Relaxed structures from a DFT study of Ru substituting for Ni at the Σ7 (321)[-111] symmetric tilt grain boundary in CsCl-type NiAl

They can include metastable forms and reference structures, such as a clean host or a free molecule. Learned potentials proposed many of the starting structures, and made any amorphous part.

A periodic cell (Al102Ni101Ru), relaxed in r2SCAN with the first 30 atoms held:
204
Lattice="8.267 -6.1864 0 6.6136 6.1864 0 0 0 26.4882" pbc="T T T"
Ni 4.889 -1.065 0.619
Ni 9.85 -1.065 0.619
Al 2.415 -1.02 0.623
Al 7.375 -1.02 0.623
Al 12.336 -1.02 0.623
Ni 6.543 5.121 0.619
Al 7.396 -4.945 1.087
Al 4.09 1.241 1.087
Al 9.05 1.241 1.087
Ni 1.607 1.285 1.193
Ni 6.567 1.285 1.193
Ni 11.527 1.285 1.193
Al 2.444 1.019 24.663
Al 7.404 1.019 24.663
Al 12.364 1.019 24.663
Ni 3.351 -1.249 24.97
Al 5.839 -1.201 24.968
Ni 8.311 -1.249 24.97
Al 10.8 -1.201 24.968
Ni 13.272 -1.249 24.97
Al 7.493 4.985 24.968
Ni 8.145 -5.233 25.117
Ni 4.839 0.953 25.117
Ni 9.799 0.953 25.117
Ni 6.596 -3.211 26.038
Al 9.125 -3.242 26.006
Al 5.818 2.944 26.006
Al 10.779 2.944 26.006
Ni 3.29 2.975 26.038
Ni 8.25 2.975 26.038
Ni 6.432 -2.78 2.07
Ni 11.391 -2.78 2.064
Al 3.997 -2.743 2.138
Al 8.955 -2.743 2.133
Al 5.65 3.443 2.132
Ni 8.086 3.405 2.069
Al 0.768 -0.499 2.792
Ni 3.264 -0.468 2.772
Al 5.728 -0.501 2.796
Ni 8.224 -0.47 2.776
Al 10.688 -0.498 2.792
Ni 13.185 -0.466 2.771
Ni 8.145 -4.508 3.523
Al 2.37 1.676 3.547
Ni 4.839 1.677 3.521
Ni 9.797 1.676 3.526
Al 7.331 1.674 3.555
Al 12.29 1.676 3.554
Al 7.346 -2.283 4.318
Ni 9.845 -2.29 4.348
Al 12.305 -2.282 4.307
Al 8.998 3.902 4.316
Ni 4.88 -2.292 4.365
Ni 6.531 3.898 4.351
Ni 1.572 -0.072 5.061
Al 4.05 -0.077 5.079
Ni 6.535 -0.081 5.072
Al 9.013 -0.076 5.091
Ni 11.494 -0.08 5.063
Al 13.971 -0.073 5.082
Ni 3.219 2.137 5.84
Al 5.697 2.121 5.847
Al 9.004 -4.059 5.853
Ni 6.529 -4.05 5.855
Ni 8.179 2.132 5.86
Al 10.655 2.116 5.853
Ni 3.255 -1.859 6.609
Ni 8.205 -1.855 6.608
Al 5.725 -1.839 6.646
Al 10.677 -1.841 6.626
Ni 4.899 4.326 6.592
Al 7.375 4.349 6.614
Al 2.368 0.369 7.328
Al 7.327 0.358 7.345
Al 12.289 0.361 7.334
Ni 8.142 -5.827 7.38
Ni 4.829 0.358 7.366
Ni 9.793 0.35 7.406
Al 7.357 -3.606 8.139
Al 4.048 2.576 8.128
Al 9.02 2.574 8.147
Ni 4.875 -3.589 8.169
Ni 9.837 -3.571 8.184
Ni 6.542 2.617 8.166
Ni 11.576 -1.414 8.898
Al 5.748 4.804 8.938
Ni 8.269 4.769 8.873
Al 4.106 -1.378 8.964
Ni 6.609 -1.402 8.974
Al 9.051 -1.384 8.965
Al 8.964 -5.453 9.611
Al 10.629 0.74 9.634
Ni 3.113 0.792 9.572
Al 5.66 0.779 9.579
Ni 8.094 0.804 9.583
Ni 13.048 0.785 9.583
Ni 8.233 -3.165 10.4
Al 5.764 -3.108 10.446
Ni 4.931 3.057 10.383
Ni 9.905 3.067 10.423
Al 10.703 -3.027 10.489
Al 7.405 3.157 10.48
Al 2.477 -0.995 11.357
Al 7.521 -1.021 11.443
Al 12.441 -1.01 11.421
Ni 5.075 -0.959 11.482
Al 7.387 -4.99 11.718
Al 4.056 1.223 11.664
Ni 6.601 1.235 11.663
Al 9.055 1.225 11.715
Ni 1.588 1.26 11.704
Ni 11.527 1.27 11.734
Ni 10.063 -0.929 11.974
Ni 6.735 5.24 11.97
Al 4.131 -2.86 12.746
Ni 6.623 -2.971 12.772
Ni 11.591 -2.968 12.811
Al 9.061 -2.95 12.761
Al 5.771 3.227 12.755
Ni 8.332 3.246 12.799
Ni 8.333 -5.127 13.868
Al 2.51 0.997 13.86
Al 7.511 1.035 13.86
Al 12.46 1.02 13.862
Ru 4.991 1.057 13.858
Ni 9.985 1.089 13.865
Al 5.826 -1.257 14.324
Ni 8.31 -1.3 14.427
Ni 13.261 -1.278 14.434
Al 10.788 -1.24 14.363
Al 7.475 4.933 14.369
Ni 3.328 -1.302 14.535
Ni 6.787 -3.404 15.308
Ni 8.452 2.782 15.334
Al 9.218 -3.453 15.391
Ni 3.444 2.78 15.358
Al 5.911 2.753 15.395
Al 10.882 2.752 15.379
Ni 1.676 0.468 16.049
Al 9.16 0.493 16.041
Ni 11.619 0.487 16.024
Al 14.104 0.5 16.047
Al 4.179 0.493 16.1
Ni 6.688 0.466 16.058
Al 2.581 -1.677 16.845
Ni 5.084 -1.689 16.802
Al 7.554 -1.682 16.802
Ni 10.059 -1.694 16.771
Al 12.51 -1.666 16.808
Ni 6.727 4.505 16.79
Al 5.879 -3.903 17.571
Ni 8.338 -3.901 17.618
Al 2.563 2.284 17.593
Ni 5.037 2.302 17.638
Al 7.532 2.286 17.579
Ni 10.001 2.287 17.616
Ni 3.381 0.086 18.347
Ni 8.336 0.079 18.306
Al 10.823 0.075 18.339
Ni 13.302 0.083 18.325
Al 0.901 0.077 18.356
Al 5.866 0.081 18.353
Al 4.219 -2.116 19.122
Ni 6.695 -2.131 19.105
Al 9.18 -2.114 19.109
Ni 11.66 -2.126 19.115
Al 5.874 4.077 19.122
Ni 8.347 4.055 19.123
Al 7.502 -4.338 19.891
Ni 9.972 -4.319 19.873
Al 9.155 1.843 19.887
Al 4.195 1.851 19.902
Ni 6.665 1.872 19.873
Ni 11.626 1.865 19.86
Al 2.586 -0.357 20.608
Al 7.549 -0.358 20.593
Al 12.506 -0.353 20.599
Ni 10.041 -0.345 20.649
Ni 5.083 -0.343 20.654
Ni 6.734 5.843 20.659
Al 5.867 -2.563 21.396
Ni 8.349 -2.601 21.439
Al 10.827 -2.561 21.4
Ni 5.042 3.588 21.445
Al 7.521 3.624 21.405
Ni 10.001 3.581 21.443
Ni 6.611 -4.762 22.164
Al 9.131 -4.793 22.225
Ni 3.304 1.423 22.172
Al 5.825 1.391 22.225
Ni 8.265 1.421 22.162
Al 10.786 1.39 22.219
Ni 6.797 -0.785 22.844
Ni 11.759 -0.785 22.848
Ni 1.837 -0.784 22.851
Al 4.259 -0.734 22.88
Al 9.218 -0.731 22.879
Al 5.911 5.458 22.884
Al 7.48 -3.127 23.732
Ni 4.995 -3.032 23.661
Ni 9.955 -3.03 23.663
Al 4.173 3.059 23.734
Al 9.134 3.055 23.733
Ni 6.649 3.155 23.663

A slab (Al102Ni101Ru), relaxed in r2SCAN with the first 30 atoms held:
204
Lattice="8.267 -6.1864 0 6.6136 6.1864 0 0 0 38.38" pbc="T T F"
Al 2.469 1.008 17.353
Al 7.429 1.008 17.353
Al 12.389 1.008 17.353
Ni 3.372 -1.266 17.664
Ni 8.333 -1.266 17.664
Ni 13.293 -1.266 17.664
Al 5.861 -1.213 17.665
Al 10.822 -1.213 17.665
Al 7.515 4.973 17.665
Ni 8.164 -5.253 17.869
Ni 4.858 0.933 17.869
Ni 9.818 0.933 17.869
Al 9.157 -3.253 18.703
Ni 6.627 -3.219 18.742
Al 5.85 2.933 18.703
Al 10.81 2.933 18.703
Ni 3.32 2.967 18.742
Ni 8.281 2.967 18.742
Ni 4.914 -1.077 19.807
Ni 9.875 -1.077 19.807
Al 2.439 -1.022 19.806
Al 7.399 -1.022 19.806
Al 12.36 -1.022 19.806
Ni 6.568 5.109 19.807
Al 7.417 -4.951 20.29
Al 4.11 1.235 20.29
Al 9.071 1.235 20.29
Ni 1.628 1.28 20.394
Ni 6.588 1.28 20.394
Ni 11.548 1.28 20.394
Al 2.527 0.941 6.466
Al 7.482 0.934 6.465
Al 12.446 0.932 6.454
Ni 8.267 -5.309 6.629
Ni 4.949 0.895 6.639
Ni 9.921 0.891 6.604
Al 5.868 -1.252 7.088
Al 10.84 -1.251 7.072
Al 7.535 4.926 7.093
Ni 3.389 -1.179 7.297
Ni 8.332 -1.179 7.276
Ni 13.32 -1.179 7.29
Al 9.158 -3.435 7.796
Al 5.868 2.765 7.803
Al 10.817 2.764 7.799
Ni 6.691 -3.44 7.917
Ni 3.421 2.764 7.921
Ni 8.371 2.773 7.92
Ni 1.714 0.542 8.759
Al 4.199 0.535 8.781
Al 14.124 0.536 8.778
Ni 6.66 0.56 8.757
Al 9.147 0.561 8.758
Ni 11.632 0.557 8.751
Al 2.567 -1.68 9.476
Ni 5.05 -1.713 9.451
Al 7.499 -1.681 9.466
Ru 10.022 -1.698 9.467
Al 12.523 -1.681 9.485
Ni 6.714 4.477 9.45
Al 5.89 -3.883 10.231
Al 2.601 2.276 10.243
Al 7.55 2.304 10.223
Ni 10.042 2.315 10.248
Ni 8.388 -3.888 10.254
Ni 5.093 2.292 10.256
Al 0.919 0.073 11.028
Ni 3.391 0.07 11.029
Al 5.871 0.067 11.022
Ni 8.352 0.074 11.018
Al 10.846 0.097 11.042
Ni 13.343 0.102 11.033
Al 4.228 -2.121 11.796
Ni 6.695 -2.139 11.774
Al 9.184 -2.121 11.818
Ni 11.672 -2.138 11.779
Al 5.89 4.068 11.792
Ni 8.363 4.053 11.765
Ni 6.712 1.849 12.517
Ni 11.654 1.867 12.546
Al 7.531 -4.33 12.561
Ni 10 -4.335 12.562
Al 4.228 1.845 12.552
Al 9.185 1.851 12.55
Al 2.597 -0.37 13.29
Al 7.557 -0.364 13.287
Al 12.519 -0.359 13.288
Ni 5.083 -0.345 13.333
Ni 6.742 5.847 13.337
Ni 10.049 -0.334 13.351
Al 5.887 -2.561 14.082
Ni 8.369 -2.604 14.129
Al 10.844 -2.561 14.084
Ni 5.042 3.586 14.104
Al 7.533 3.619 14.07
Ni 10.019 3.58 14.127
Ni 6.636 -4.764 14.839
Ni 3.327 1.423 14.835
Ni 8.289 1.425 14.836
Al 9.154 -4.803 14.909
Al 5.853 1.394 14.883
Al 10.811 1.391 14.902
Ni 1.854 -0.798 15.536
Ni 6.814 -0.789 15.539
Ni 11.774 -0.785 15.543
Al 4.279 -0.729 15.574
Al 9.236 -0.73 15.577
Al 5.928 5.444 15.57
Ni 5.026 -3.038 16.348
Ni 9.987 -3.04 16.348
Ni 6.68 3.147 16.344
Al 7.508 -3.148 16.429
Al 4.204 3.039 16.423
Al 9.16 3.038 16.428
Al 4.008 -2.751 21.327
Ni 6.446 -2.78 21.26
Al 8.969 -2.751 21.327
Ni 11.406 -2.78 21.261
Al 5.662 3.436 21.327
Ni 8.1 3.406 21.261
Al 0.786 -0.503 21.992
Ni 3.282 -0.479 21.967
Al 5.746 -0.502 21.992
Ni 8.242 -0.479 21.967
Al 10.706 -0.503 21.992
Ni 13.202 -0.479 21.968
Ni 8.153 -4.515 22.727
Ni 4.847 1.671 22.727
Ni 9.808 1.671 22.727
Al 2.382 1.668 22.752
Al 7.343 1.668 22.752
Al 12.303 1.668 22.752
Ni 4.891 -2.286 23.543
Al 7.354 -2.288 23.515
Ni 9.852 -2.287 23.543
Al 12.315 -2.288 23.516
Ni 6.545 3.9 23.544
Al 9.008 3.898 23.516
Ni 1.59 -0.088 24.286
Al 4.062 -0.08 24.293
Ni 6.551 -0.088 24.286
Al 9.022 -0.08 24.293
Ni 11.511 -0.088 24.286
Al 13.982 -0.08 24.293
Al 9.001 -4.069 25.035
Al 5.694 2.118 25.035
Al 10.654 2.118 25.035
Ni 6.524 -4.063 25.052
Ni 3.217 2.123 25.051
Ni 8.177 2.123 25.052
Ni 3.232 -1.85 25.814
Al 5.713 -1.847 25.832
Ni 8.192 -1.85 25.814
Al 10.673 -1.847 25.832
Ni 4.886 4.337 25.814
Al 7.366 4.339 25.832
Ni 8.177 -5.825 26.602
Al 2.397 0.359 26.588
Ni 4.87 0.361 26.602
Al 7.357 0.359 26.588
Ni 9.831 0.361 26.602
Al 12.317 0.359 26.588
Ni 4.847 -3.622 27.323
Al 7.338 -3.621 27.339
Ni 9.807 -3.622 27.324
Al 4.031 2.565 27.339
Ni 6.5 2.564 27.324
Al 8.991 2.565 27.339
Al 4.062 -1.402 28.136
Ni 6.555 -1.398 28.135
Al 9.022 -1.402 28.136
Ni 11.515 -1.398 28.135
Al 5.716 4.784 28.136
Ni 8.208 4.789 28.135
Al 9.005 -5.383 28.884
Ni 3.23 0.772 28.905
Al 5.699 0.804 28.884
Ni 8.19 0.772 28.905
Al 10.659 0.804 28.884
Ni 13.15 0.772 28.905
Al 5.678 -3.171 29.576
Ni 8.152 -3.157 29.598
Al 10.639 -3.171 29.576
Ni 4.845 3.029 29.598
Al 7.332 3.015 29.576
Ni 9.805 3.029 29.598
Ni 4.911 -0.94 30.438
Ni 9.871 -0.94 30.438
Ni 6.564 5.246 30.438
Al 2.4 -0.944 30.556
Al 7.361 -0.944 30.556
Al 12.321 -0.944 30.556
Ni 1.574 1.298 31.058
Ni 6.534 1.298 31.058
Ni 11.494 1.298 31.058
Al 7.367 -4.971 31.259
Al 4.06 1.215 31.259
Al 9.02 1.215 31.259
Ni 6.457 -2.831 31.722
Ni 11.417 -2.831 31.721
Ni 8.11 3.355 31.722
Al 4.023 -2.768 31.887
Al 8.983 -2.768 31.886
Al 5.676 3.418 31.886

A slab (Al102Ni101Ru), relaxed in r2SCAN with the first 30 atoms held:
204
Lattice="8.267 -6.1864 0 6.6136 6.1864 0 0 0 38.38" pbc="T T F"
Al 2.469 1.008 17.353
Al 7.429 1.008 17.353
Al 12.389 1.008 17.353
Ni 3.372 -1.266 17.664
Ni 8.333 -1.266 17.664
Ni 13.293 -1.266 17.664
Al 5.861 -1.213 17.665
Al 10.822 -1.213 17.665
Al 7.515 4.973 17.665
Ni 8.164 -5.253 17.869
Ni 4.858 0.933 17.869
Ni 9.818 0.933 17.869
Al 9.157 -3.253 18.703
Ni 6.627 -3.219 18.742
Al 5.85 2.933 18.703
Al 10.81 2.933 18.703
Ni 3.32 2.967 18.742
Ni 8.281 2.967 18.742
Ni 4.914 -1.077 19.807
Ni 9.875 -1.077 19.807
Al 2.439 -1.022 19.806
Al 7.399 -1.022 19.806
Al 12.36 -1.022 19.806
Ni 6.568 5.109 19.807
Al 7.417 -4.951 20.29
Al 4.11 1.235 20.29
Al 9.071 1.235 20.29
Ni 1.628 1.28 20.394
Ni 6.588 1.28 20.394
Ni 11.548 1.28 20.394
Al 2.547 0.943 6.488
Al 7.507 0.943 6.488
Al 12.467 0.943 6.488
Ni 8.288 -5.304 6.647
Ni 4.981 0.883 6.647
Ni 9.941 0.883 6.647
Al 5.889 -1.258 7.115
Al 10.849 -1.258 7.114
Al 7.542 4.929 7.114
Ni 3.404 -1.18 7.312
Ni 8.364 -1.179 7.312
Ni 13.324 -1.179 7.312
Al 9.19 -3.422 7.821
Al 5.883 2.764 7.82
Al 10.843 2.764 7.821
Ni 6.74 -3.413 7.938
Ni 3.434 2.773 7.938
Ni 8.394 2.773 7.938
Al 4.209 0.54 8.791
Al 9.169 0.54 8.791
Al 14.129 0.54 8.791
Ni 1.72 0.553 8.776
Ni 6.681 0.553 8.776
Ni 11.641 0.553 8.776
Al 2.572 -1.677 9.488
Ni 5.06 -1.708 9.464
Al 7.532 -1.677 9.488
Ni 10.02 -1.708 9.463
Al 12.492 -1.677 9.488
Ni 6.713 4.478 9.463
Al 5.896 -3.88 10.235
Al 2.589 2.306 10.235
Al 7.549 2.306 10.235
Ni 8.391 -3.879 10.258
Ni 5.084 2.307 10.258
Ni 10.044 2.307 10.258
Al 0.908 0.08 11.031
Ni 3.385 0.081 11.032
Al 5.868 0.08 11.031
Ni 8.345 0.081 11.032
Al 10.828 0.08 11.031
Ni 13.306 0.081 11.031
Al 4.229 -2.114 11.799
Ni 6.705 -2.129 11.773
Al 9.189 -2.114 11.799
Ni 11.665 -2.129 11.772
Al 5.882 4.072 11.799
Ni 8.358 4.057 11.773
Ni 9.999 -4.316 12.544
Ni 6.693 1.87 12.544
Ni 11.653 1.87 12.544
Al 7.527 -4.33 12.554
Al 4.22 1.856 12.554
Al 9.181 1.856 12.554
Al 2.592 -0.36 13.29
Al 7.552 -0.36 13.29
Al 12.512 -0.36 13.29
Ni 5.08 -0.337 13.336
Ni 10.04 -0.337 13.336
Ni 6.733 5.85 13.336
Al 5.885 -2.558 14.078
Ni 8.365 -2.602 14.127
Al 10.845 -2.558 14.078
Ni 5.058 3.584 14.127
Al 7.538 3.629 14.078
Ni 10.018 3.585 14.128
Ni 6.634 -4.76 14.834
Ni 3.328 1.426 14.834
Ni 8.288 1.426 14.834
Al 9.157 -4.796 14.897
Al 5.85 1.391 14.897
Al 10.81 1.39 14.897
Ni 1.854 -0.791 15.54
Ni 6.814 -0.791 15.54
Ni 11.775 -0.791 15.539
Al 4.277 -0.73 15.575
Al 9.237 -0.73 15.575
Al 5.93 5.457 15.575
Ni 5.027 -3.039 16.346
Ni 9.987 -3.038 16.346
Ni 6.68 3.148 16.346
Al 7.508 -3.149 16.428
Al 4.202 3.037 16.428
Al 9.162 3.037 16.428
Al 4.008 -2.751 21.326
Ni 6.446 -2.78 21.261
Al 8.969 -2.751 21.329
Ni 11.408 -2.78 21.262
Al 5.662 3.436 21.328
Ni 8.101 3.405 21.257
Al 0.785 -0.502 21.992
Ni 3.282 -0.479 21.966
Al 5.746 -0.502 21.991
Ni 8.241 -0.48 21.967
Al 10.706 -0.503 21.993
Ni 13.202 -0.481 21.968
Ni 8.152 -4.517 22.727
Ni 4.847 1.673 22.727
Ni 9.807 1.67 22.726
Al 2.381 1.669 22.752
Al 7.341 1.669 22.75
Al 12.303 1.668 22.752
Ni 4.891 -2.285 23.539
Al 7.354 -2.288 23.517
Ni 9.852 -2.286 23.548
Al 12.315 -2.287 23.522
Ni 6.545 3.902 23.541
Al 9.006 3.9 23.512
Ni 1.587 -0.089 24.288
Al 4.06 -0.078 24.29
Ni 6.548 -0.084 24.286
Al 9.018 -0.082 24.29
Ni 11.503 -0.084 24.288
Al 13.976 -0.083 24.296
Al 8.998 -4.069 25.034
Al 5.693 2.123 25.04
Ni 8.178 2.125 25.046
Al 10.655 2.121 25.031
Ni 6.523 -4.063 25.053
Ni 3.214 2.122 25.053
Ni 3.23 -1.849 25.808
Al 5.71 -1.847 25.827
Ni 8.193 -1.848 25.823
Al 10.673 -1.847 25.839
Ni 4.877 4.338 25.833
Al 7.36 4.337 25.834
Ni 8.178 -5.826 26.603
Al 2.396 0.357 26.587
Ni 4.867 0.361 26.598
Al 7.355 0.361 26.583
Ni 9.831 0.365 26.591
Al 12.317 0.362 26.594
Ni 4.842 -3.622 27.319
Al 7.333 -3.619 27.339
Ni 9.801 -3.634 27.324
Al 4.031 2.564 27.342
Ni 6.514 2.552 27.341
Al 8.992 2.572 27.335
Al 4.056 -1.401 28.129
Ni 6.541 -1.393 28.128
Al 9.014 -1.399 28.132
Ni 11.519 -1.398 28.147
Al 5.711 4.787 28.142
Ni 8.202 4.79 28.136
Al 9.008 -5.388 28.889
Ni 3.228 0.769 28.905
Al 5.688 0.805 28.885
Ni 8.173 0.802 28.89
Al 10.661 0.823 28.881
Ni 13.173 0.795 28.915
Al 5.669 -3.167 29.573
Ni 8.143 -3.166 29.606
Al 10.639 -3.202 29.583
Ni 4.84 3.032 29.602
Al 7.327 3.023 29.586
Ni 9.799 3.043 29.599
Ni 4.905 -0.939 30.435
Ni 6.552 5.248 30.447
Al 2.393 -0.943 30.549
Ru 9.836 -0.95 30.462
Al 7.33 -0.941 30.569
Al 12.333 -0.933 30.599
Ni 1.568 1.273 31.075
Ni 6.516 1.308 31.058
Ni 11.489 1.315 31.076
Al 7.363 -4.968 31.271
Al 4.055 1.196 31.274
Al 9.001 1.242 31.302
Ni 11.441 -2.859 31.732
Ni 6.423 -2.842 31.725
Ni 8.095 3.375 31.73
Al 8.978 -2.793 31.916
Al 4.004 -2.746 31.894
Al 5.667 3.409 31.901

A slab (Al102Ni101Ru), relaxed in r2SCAN with the first 30 atoms held:
204
Lattice="8.267 -6.1864 0 6.6136 6.1864 0 0 0 38.38" pbc="T T F"
Al 2.469 1.008 17.353
Al 7.429 1.008 17.353
Al 12.389 1.008 17.353
Ni 3.372 -1.266 17.664
Ni 8.333 -1.266 17.664
Ni 13.293 -1.266 17.664
Al 5.861 -1.213 17.665
Al 10.822 -1.213 17.665
Al 7.515 4.973 17.665
Ni 8.164 -5.253 17.869
Ni 4.858 0.933 17.869
Ni 9.818 0.933 17.869
Al 9.157 -3.253 18.703
Ni 6.627 -3.219 18.742
Al 5.85 2.933 18.703
Al 10.81 2.933 18.703
Ni 3.32 2.967 18.742
Ni 8.281 2.967 18.742
Ni 4.914 -1.077 19.807
Ni 9.875 -1.077 19.807
Al 2.439 -1.022 19.806
Al 7.399 -1.022 19.806
Al 12.36 -1.022 19.806
Ni 6.568 5.109 19.807
Al 7.417 -4.951 20.29
Al 4.11 1.235 20.29
Al 9.071 1.235 20.29
Ni 1.628 1.28 20.394
Ni 6.588 1.28 20.394
Ni 11.548 1.28 20.394
Al 2.573 0.941 6.436
Al 7.498 0.937 6.468
Al 12.449 0.937 6.465
Ni 8.252 -5.313 6.61
Ni 4.993 0.881 6.62
Ni 9.927 0.886 6.636
Al 5.878 -1.264 7.089
Al 10.828 -1.256 7.101
Al 7.517 4.912 7.098
Ni 3.408 -1.187 7.286
Ni 8.35 -1.179 7.304
Ni 13.288 -1.204 7.286
Al 9.166 -3.407 7.791
Al 5.874 2.763 7.807
Al 10.833 2.766 7.803
Ni 6.728 -3.412 7.923
Ni 3.42 2.771 7.931
Ni 8.38 2.759 7.92
Al 4.237 0.541 8.783
Al 9.164 0.54 8.784
Al 14.088 0.533 8.774
Ru 1.721 0.558 8.757
Ni 6.684 0.552 8.762
Ni 11.625 0.562 8.761
Al 2.582 -1.699 9.481
Ni 5.064 -1.713 9.451
Al 7.525 -1.674 9.479
Ni 10.01 -1.698 9.461
Al 12.482 -1.67 9.48
Ni 6.713 4.484 9.46
Al 5.887 -3.882 10.228
Ni 5.11 2.338 10.242
Al 7.554 2.304 10.229
Ni 8.374 -3.869 10.261
Al 2.602 2.328 10.254
Ni 10.039 2.305 10.253
Ni 3.38 0.077 11.029
Al 5.868 0.082 11.024
Ni 8.341 0.081 11.026
Al 10.821 0.083 11.028
Ni 13.288 0.083 11.035
Al 0.893 0.077 11.053
Al 4.232 -2.116 11.791
Ni 6.718 -2.145 11.756
Al 9.187 -2.11 11.8
Ni 11.66 -2.122 11.775
Ni 8.358 4.04 11.783
Al 5.88 4.079 11.803
Al 4.222 1.863 12.547
Ni 6.692 1.874 12.542
Ni 11.65 1.87 12.545
Al 7.523 -4.331 12.559
Ni 9.996 -4.311 12.56
Al 9.18 1.851 12.553
Al 2.589 -0.362 13.29
Al 7.542 -0.362 13.285
Al 12.51 -0.357 13.294
Ni 5.06 -0.327 13.315
Ni 10.036 -0.337 13.335
Ni 6.735 5.852 13.341
Al 5.884 -2.551 14.071
Ni 8.365 -2.6 14.131
Al 10.847 -2.554 14.082
Ni 5.058 3.585 14.129
Al 7.537 3.627 14.082
Ni 10.017 3.582 14.124
Ni 6.631 -4.757 14.838
Ni 3.326 1.428 14.837
Ni 8.287 1.425 14.834
Al 9.152 -4.796 14.905
Al 5.848 1.387 14.891
Al 10.809 1.391 14.898
Ni 1.854 -0.789 15.54
Ni 6.817 -0.79 15.542
Ni 11.774 -0.79 15.542
Al 4.278 -0.732 15.569
Al 9.236 -0.727 15.575
Al 5.929 5.457 15.576
Ni 5.028 -3.036 16.343
Ni 9.987 -3.038 16.346
Ni 6.679 3.145 16.347
Al 7.507 -3.147 16.429
Al 4.202 3.037 16.429
Al 9.162 3.038 16.427
Al 4.008 -2.75 21.327
Ni 6.446 -2.78 21.26
Al 8.968 -2.75 21.327
Ni 11.406 -2.78 21.26
Al 5.662 3.436 21.327
Ni 8.1 3.406 21.26
Al 0.785 -0.502 21.992
Ni 3.281 -0.478 21.967
Al 5.745 -0.502 21.992
Ni 8.241 -0.479 21.967
Al 10.706 -0.502 21.992
Ni 13.202 -0.479 21.967
Ni 8.154 -4.515 22.727
Ni 4.846 1.672 22.727
Ni 9.807 1.672 22.727
Al 2.381 1.669 22.752
Al 7.342 1.669 22.752
Al 12.302 1.669 22.752
Ni 4.89 -2.286 23.544
Al 7.353 -2.288 23.516
Ni 9.85 -2.286 23.544
Al 12.313 -2.287 23.516
Ni 6.544 3.901 23.544
Al 9.007 3.899 23.516
Ni 1.589 -0.087 24.286
Al 4.06 -0.079 24.294
Ni 6.549 -0.087 24.286
Al 9.02 -0.079 24.294
Ni 11.509 -0.087 24.286
Al 13.981 -0.079 24.294
Al 9 -4.068 25.036
Al 5.693 2.119 25.036
Al 10.653 2.119 25.036
Ni 6.522 -4.063 25.053
Ni 3.216 2.124 25.052
Ni 8.176 2.124 25.052
Ni 3.23 -1.849 25.815
Al 5.711 -1.846 25.832
Ni 8.19 -1.849 25.815
Al 10.671 -1.846 25.833
Ni 4.883 4.338 25.815
Al 7.364 4.341 25.833
Ni 8.175 -5.824 26.603
Al 2.395 0.36 26.588
Ni 4.868 0.362 26.603
Al 7.355 0.361 26.588
Ni 9.829 0.362 26.603
Al 12.315 0.361 26.588
Ni 4.845 -3.621 27.325
Al 7.335 -3.62 27.34
Ni 9.805 -3.621 27.324
Al 4.029 2.566 27.34
Ni 6.498 2.565 27.325
Al 8.989 2.566 27.34
Al 4.06 -1.401 28.137
Ni 6.553 -1.396 28.136
Al 9.02 -1.401 28.137
Ni 11.513 -1.396 28.136
Al 5.714 4.786 28.137
Ni 8.206 4.79 28.136
Al 9.003 -5.381 28.886
Ni 3.228 0.774 28.906
Al 5.697 0.805 28.886
Ni 8.188 0.774 28.907
Al 10.657 0.805 28.886
Ni 13.148 0.774 28.906
Al 5.676 -3.17 29.577
Ni 8.15 -3.156 29.599
Al 10.636 -3.17 29.577
Ni 4.843 3.031 29.599
Al 7.33 3.016 29.577
Ni 9.803 3.03 29.599
Ni 4.908 -0.939 30.44
Ni 9.869 -0.939 30.439
Ni 6.562 5.248 30.439
Al 2.398 -0.943 30.558
Al 7.358 -0.943 30.558
Al 12.318 -0.942 30.558
Ni 1.572 1.299 31.06
Ni 6.532 1.299 31.06
Ni 11.492 1.299 31.06
Al 7.364 -4.969 31.261
Al 4.057 1.217 31.261
Al 9.017 1.217 31.261
Ni 6.455 -2.83 31.724
Ni 11.415 -2.83 31.724
Ni 8.108 3.357 31.724
Al 4.02 -2.767 31.889
Al 8.981 -2.767 31.889
Al 5.674 3.42 31.888
